formula & symmetry & case & method & remark & result \\
\hline
otherwise adsorbate-free Ge(001)-(2×1) & - & reaction BH2* → BH* + H* (decomposition of an adsorbed fragment; the group's H moves to a surface Ge atom that is two bonds from its site, and its B atom bonds to a surface Sn atom that is bonded to its site) at the two atoms of one dimer (Ge-BH2 and Sn-H), slab model with a 2.56 nm² lateral cell & RPBE//r2SCAN+rVV10 & r2SCAN+rVV10 missed its lab check on barriers; the surface rearranged as it relaxed & barrier height 1.76 eV; reverse barrier 0.77 eV \\
gas-phase electron-impact dissociative ionization SnCl$_{3}$(O$_{2}$CH) + e⁻ → Cl⁺ + SnCl$_{2}$(O$_{2}$CH) + 2e⁻ & - & - & PBE0-D3(BJ)//ωB97X-D3(BJ) & not checked against measurements & 0 K thermochemical limit for the reaction 16.38 eV \\
the gas-phase reaction As(NiPr2)3 → As(NiPr2)2 + NiPr2 & - & - & a collision-limit estimate on ωB97M(2)//PBE0-D3(BJ) & not checked against measurements & log10 of the upper-bound first-order rate constant (s⁻¹) in the high-pressure limit at 200 °C -0.7; log10 of the upper-bound first-order rate constant (s⁻¹) in the high-pressure limit at 300 °C 3.3; log10 of the upper-bound first-order rate constant (s⁻¹) in the high-pressure limit at 400 °C 6.0 \\
O at the Σ5 (310)[001] symmetric tilt grain boundary in fcc Cu & - & substituting for Cu 0.9 Å from the boundary plane, one solute atom per 0.81 nm² & DFT-r2SCAN & this method missed its lab check; the solute relaxes over 1 Å off that site & energy of the segregated solute minus that of the solute on an interstitial site in bulk Cu -0.86 eV \\
*RuF5 + *Al → *RuF4 + *AlF on Ru(0001) & - & - & optB88-vdW//rev-vdW-DF2 & this method puts whole depositions too far uphill & reaction energy relative to isolated adsorbed species, without coadsorbate interactions -2.08 eV \\
amorphous In-Zn-O with In:Zn = 5:1 & - & O atom (bonded to 4 In; 3.23 Å from the defect) at interstitial H (charge +1; as a hydroxyl; nearest metals In at 2.4 Å, Zn at 2.5 Å, In at 2.6 Å, Zn at 2.9 Å and In at 3.2 Å) & DFT-r2SCAN & not checked against measurements; a learned potential made the glass; without the cell's charged background, about 0.2 eV higher per unit of positive charge; with the core hole its sign may differ & initial-state O 1s core-level binding energy shift relative to the O average in the defect-free film 0.39 eV; initial-state oxygen 1s core-electron binding energy minus that of the same atom without the defect 0.07 eV \\
a-InGaZnO$_{4}$ obtained at a quenching rate of 3 K ps⁻¹ & - & O atom (bonded to 1 Ga and 2 Zn; to 1 Ga and 3 Zn without the defect; 2.98 Å from the defect) at interstitial H (charge -1; as H on metal; nearest metals Ga at 1.6 Å, In at 2.1 Å, Zn at 2.6 Å, Zn at 3.2 Å and Zn at 3.3 Å) & HSE06 on r2SCAN geometries & such values missed their lab check; a learned potential made the glass; usually not the lowest form at this charge; includes a lasting rearrangement of the glass & ¹⁷O C_Q 3.29 MHz \\
O vacancy in an Mo(110)/monoclinic HfO$_{2}$(010)/Mo(110) stack with 5.6 more O per nm² & - & in monoclinic HfO$_{2}$, 9.9 Å from the outermost electrode layer at interface 2, site with 3 Hf nearest neighbours, areal density 9.4×10¹³ cm⁻² & DFT-HSE06 & one site in one model; not checked against measurements & defect formation energy, E$_{F}$ set by the metal electrode, μ from the total energy of the O$_{2}$ molecule 6.58 eV; scavenging energy for moving this site's O to an interstitial site inside the electrode (negative = favourable) 6.08 eV; ΔE(O: this site → nearer interface), negative if favorable 2.82 eV \\
rutile TiO2 & - & stress-free, space group P42/mnm & r2SCAN+rVV10 & not checked against measurements & average bond length d$_{av}$ of Ti 1.954 angstrom; effective coordination number of Ti 6 \\
Al substituted at the Zr position in non-crystalline Zr$_{61}$Ni$_{39}$ & - & avg. over sites & PBEsol on r2SCAN geometries & the same calculation in r2SCAN missed its lab check; a learned potential made the glass; only 1 site gave a value; sites were chosen for an easy hop of the host's atom & activation energy offset from zirconium self-diffusion by vacancy hopping (migration energy difference minus vacancy binding energy) 0.63 eV \\
clean germanium (100) surface with p(2×2) ordering of buckled dimers & - & reaction GeH4 → GeH3* + H*, 1.28 nm² of surface per supercell & HSE06-D3(BJ)//r2SCAN+rVV10 & r2SCAN+rVV10 missed its lab check on barriers; a lower path may exist & activation energy from the adsorbed state 0.74 eV; energy of the transition state with respect to the separated reactants 0.23 eV \\
the gas-phase dissociative electron attachment e⁻ + PH2(NHtBu) → PH(NHtBu)⁻ + H & - & - & CCSD(T)//ωB97X-D3(BJ) & not checked against measurements & 0 K thermochemical limit for the reaction 2.44 eV \\
amorphous In-Ga-Zn oxide (In:Ga:Zn = 2:1:1) & - & O atom (of a hydroxyl; neighbours Ga at 1.98 Å (which has 5 O), In at 2.32 Å (5 O), In at 2.34 Å (5 O); H at 0.986 Å; 0.99 Å from the defect) at interstitial H (charge +1; as a hydroxyl; nearest metals Ga at 2.4 Å, In at 2.7 Å, In at 2.8 Å, Ga at 2.9 Å and Zn at 3.0 Å) & HSE06 on r2SCAN geometries & such values missed their lab check; a learned potential made the glass & ¹⁷O C_Q -4.84 MHz; EFG asymmetry parameter η 0.61 \\
gaseous Co(C2Me2)(CO)(NO) & - & name: (2-butyne)(carbonyl)(nitrosyl)cobalt & B2GP-PLYP-D3(BJ)//ωB97X-D3(BJ) & not checked against measurements & vertical ionization energy 7.68 eV; AIE 7.21 eV \\
the reaction SiCl3I* → SiCl3* + I* on Si-terminated NiSi2(111) & - & - & rev-vdW-DF2 & - & silicon-iodine distance in the activated complex (bond being broken) 2.54 angstrom; imaginary frequency of the transition state (magnitude, rigid slab) 90 cm^-1; Q$_{ads}$^TS (Bader, net) -0.23 e; zero-point vibrational energy correction to the forward reaction barrier -0.02 eV \\
TiN(111) with a monolayer of O occupying the next N sites and an H:O ratio of 1:3 in that layer, versus amorphous SiO$_{2}$ with 4.1 OH per nm² & - & initial uptake of HfCl4 with no inhibitor, precursor pressure at the surface 10 Pa & transition-state theory on r2SCAN+rVV10 (no better than guessing on published processes) & this method missed its lab check on sticking probabilities; first steps on ideal surfaces, not a film's selectivity; one patch of a glass that a learned potential made; the slab has a lower form; this approach missed its lab check on selectivity; uptake on oxidised TiN may be too high & log10 of the uptake rate on oxidised TiN over that on SiO$_{2}$ at 150 °C 0.0; log10 of the uptake rate on oxidised TiN over that on SiO$_{2}$ at 250 °C 0.0; log10 of the uptake rate on oxidised TiN over that on SiO$_{2}$ at 350 °C 0.0 \\
Si-terminated tetragonal MoSi$_{2}$(112) surface with one Si atom at 0.5 Å depth replaced by W & - & - & BEEF-vdW on rescaled rev-vdW-DF2 geometries & the same calculation in rev-vdW-DF2 missed its lab check on pure metals; metastable, as a structure with a displaced host atom lies lower & W-for-Si substitution energy vs. solid tungsten and silicon 2.39 eV; segregation energy ΔE$_{seg}$ referenced to a like site 4.4 Å beneath the surface (negative values favour this site) -0.11 eV \\
Nb(110) with 3.3 F per nm² on its terrace & - & etch step *NbF2 + *F → NbF3(g) (the Nb is an adatom, and takes F from the terrace), 1.23 nm² cell & rev-vdW-DF2//r2SCAN+rVV10 & not checked against measurements & reaction energy excluding product desorption 0.55 eV \\
Pca2₁ HfO$_{2}$ with 18.8% Ce on the cation sites & - & cell relaxed to zero stress, single Hf$_{26}$Ce$_{6}$O$_{64}$ SQS, all units switched together via the tetragonal structure & DFT-r2SCAN & the same calculation in r2SCAN+rVV10 missed its lab check; real films switch at far lower fields & intrinsic E$_{c}$ from the steepest slope of the path (forward) 10.7 MV/cm; ideal coercive field from the steepest point of the switching energy profile, backward 9.7 MV/cm \\
amorphous Al$_{2}$O$_{3}$ surface of 7.2 OH/nm² carrying the O-WCl$_{4}$* product of the WCl$_{5}$ step O-H* + WCl$_{5}$ → O-WCl$_{4}$* + HCl & - & reaction WCl4* + H2 → WHCl3* + HCl, supercell area 1.11 nm², p$_{gas}$ = 10 Pa & transition-state theory on r2SCAN+rVV10 & not checked against measurements; one patch of a glass that a learned potential made; the precursor's own reaction is doubtful; the slab has a lower form & Arrhenius activation energy at 250 °C, relative to the adsorbed state 0.99 eV; log10(ν / s⁻¹) of the reaction out of the adsorbed state at 250 °C 11.7; log10 of the rate constant from the adsorbed state in s⁻¹ at 250 °C 2.2; log10 of the backward rate constant (s⁻¹) at 250 °C 8.0; Arrhenius-form activation energy for release of the gaseous product from the surface at 250 °C 0.42 eV; log₁₀ of the Arrhenius prefactor for desorption of the gaseous reaction product, in s⁻¹, at 250 °C 15.2 \\
cyclo[CH(SiCl)CHCHCHCH]* → cyclo[CH(Si)CHCHCHCH]* + Cl* on Co/Si-terminated CoSi$_{2}$(110) & - & - & optB88-vdW//rev-vdW-DF2 & not checked against measurements & reaction energy relative to isolated adsorbed species, without coadsorbate interactions 0.21 eV \\
transition structure for formation of SiHCl$_{3}$ and AlH$_{2}$Cl via gas-phase ligand exchange of SiCl$_{4}$ with AlH$_{3}$ & - & step 1 of 2 along the singlet reaction coordinate & ωB97X-D3(BJ) & - & r(Al–Cl) for the bond made in the reaction 2.42 angstrom; Al-Cl MBO (bond formed on reaction) 0.42 \\
α-cristobalite SiO2(101) with 4.9 single silanols per nm² & - & reaction O-H* + SiMe3(NMe2) → O-SiMe2(NMe2)* + CH4 (first ligand exchange), 1.63 nm² cell & HSE06-D3(BJ)//r2SCAN+rVV10 & r2SCAN+rVV10 missed its lab check on barriers; a higher saddle may lie on the way & activation barrier relative to the adsorbed state 2.13 eV; E$_{TS}$ − E(separated reactants) 1.13 eV; ΔE‡_rev (adsorbed products) 3.12 eV \\
AlRe$_{2}$ & No. 139 & off-center substitutional C at the Re site & RPBE + defect scattering theory & not checked against measurements & average residual resistivity per at.% over crystal directions, dilute limit 40.3 μΩ cm per at.% \\
O vacancy near the interface of SiO$_{2}$ on Si$_{3}$N$_{4}$ & - & distance to interface 2 = 0.2 Å, in a-SiO$_{2}$, Si coordination number 2, E$_{F}$ − E$_{VBM}$(a-Si$_{3}$N$_{4}$) = 0, μ from the O$_{2}$ molecule & DFT-HSE06 & one site in one model; not checked against measurements & E^f (q = 0) 4.41 eV \\
Si & No. 227 & ordered alloy with Ge substituting for 1 of 8 Si atoms, electrically neutral P$\bar{4}$3m cell of Si$_{7}$Ge, tensile test along [111], fully relaxed apart from the imposed strain & DFT-r2SCAN & - & elastic strain energy per atom under a tensile strain of 15% 218.5 meV atom⁻¹; elastic strain energy per atom under a tensile strain of 17.5% 281.1 meV atom⁻¹; elastic strain energy per atom under a tensile strain of 18.8% 314.2 meV atom⁻¹; elastic strain energy per atom under a tensile strain of 20% 344.4 meV atom⁻¹; elastic strain energy per atom under a tensile strain of 21.2% 375.6 meV atom⁻¹; elastic strain energy per atom under a tensile strain of 22.5% 406.1 meV atom⁻¹ \\
amorphous In-Ga-O with In:Ga = 3:1 & - & O atom (neighbours In at 2.13 Å (which has 7 O), In at 2.14 Å (5 O), In at 2.16 Å (6 O), In at 2.32 Å (6 O)), pristine, quenched model 1 & DFT-r2SCAN & not checked against measurements; a learned potential made the glass & initial-state O 1s core-level binding energy shift relative to the O average in the defect-free film -0.19 eV \\
the reaction Al(CH3)2ClF* → Al(CH3)ClF* + CH3* on Al-terminated γ-TiAl(110) & - & - & RPBE//rev-vdW-DF2 & - & forward activation barrier from the adsorbed reactant 1.03 eV \\
clean Si(001)-2×1, calculated in a cell of four dimers & - & neutral Ge atom on Si's site, simulation box cross-sectional area: 1.18 nm2 & HSE06-D3(BJ)//r2SCAN+rVV10 & its k-points omit Γ, so the gap may be too wide & computed gap of the thin slab with its surface states (with Ge in the fourth atomic layer (between the dimer rows)) 0.82 eV; highest occupied level of the slab (with Ge in the fourth atomic layer (between the dimer rows), relative to vacuum) -5.52 eV; lowest unoccupied level of the slab (with Ge in the fourth atomic layer (between the dimer rows), relative to vacuum) -4.70 eV; computed gap of the thin slab with its surface states (with Ge in the fourth atomic layer (under a dimer row)) 0.80 eV; highest occupied level of the slab (with Ge in the fourth atomic layer (under a dimer row), relative to vacuum) -5.46 eV; lowest unoccupied level of the slab (with Ge in the fourth atomic layer (under a dimer row), relative to vacuum) -4.66 eV \\
amorphous In-Zn-O with In:Zn = 2:1 & - & In atom (bonded to 4 O at 2.06 to 2.16 Å), pristine, quenched model 1 & DFT-r2SCAN & such values missed their lab check, which had only other elements; a learned potential made the glass & C_Q(¹¹⁵In) -344 MHz; EFG asymmetry parameter η 0.43 \\
polar orthorhombic (Pca21) HfO2 with Ti on 6.25% of the cation sites & - & (111) film at 0% biaxial strain, one quasi-random Hf30Ti2O64 cell & DFT (LDA) & not checked against measurements & direction-averaged clamped-strain static permittivity 22.8; ε$_{zz}$^S (static, z along the film normal) 22.8; tr(ε$_{∞}$)/3 5.32; long-axis (a) static dielectric constant, strain-clamped 20.5; ε$_{b}$ at fixed strain (static) 25.5; ε$_{33}$^S (static, polar axis c) 22.3 \\
the gas-phase reaction IrCp(C2H4)(CO) → IrCp(C2H4) + CO & - & - & a collision-limit estimate on r2SCAN-D4//PBE0-D3(BJ) & not checked against measurements & log10 of the upper-bound first-order rate constant (s⁻¹) in the high-pressure limit at 200 °C -12.9; log10 of the upper-bound first-order rate constant (s⁻¹) in the high-pressure limit at 300 °C -7.5; log10 of the upper-bound first-order rate constant (s⁻¹) in the high-pressure limit at 400 °C -3.7 \\